Compound  Case  Theory  Remark  Result
m-ZrO2 (010) slab in vacuum (P21/c, 6 cation layers)  with 1 HCl taken up on each face per 27 Å² cell  one-shot HSE06 on r2SCAN+rVV10 orbitals and geometries  not checked against measurements  E_surf (mean of both faces, relative to the crystal and free HCl at 0 K) 0.70 J/m^2; energy measured from the monoclinic (P21/c) bulk and a reservoir of free HCl at 0 K 195.3 meV per cation; integral adsorption energy per HCl, starting from the uncovered film (negative for exothermic uptake) -0.994 eV
m-HfO2 (010) slab in vacuum (P21/c, 6 cation layers)  1×2 cell, bare  LDA on r2SCAN+rVV10 geometries  not checked against measurements  E_surf (mean of both faces) 1.73 J/m^2; energy with respect to the bulk monoclinic (P21/c) phase 475.0 meV per cation; magnitude of the vacuum-level offset between the two faces 0.00 eV
a free-standing (110) film of 8 cation layers cut from monoclinic (P21/c) Hf0.5Zr0.5O2  Hf and Zr in alternate planes, at -1.5% biaxial strain, bare  r2SCAN on r2SCAN+rVV10 geometries  not checked against measurements  E_surf (mean of both faces, relative to the equally strained crystal) 1.65 J/m^2; ΔE vs. unstrained bulk m-phase (P21/c) 500.9 meV per cation; energy of the bulk counterpart under the same strain above the strain-free bulk P21/c phase 24.9 meV per cation; magnitude of the vacuum-level offset between the two faces 0.05 eV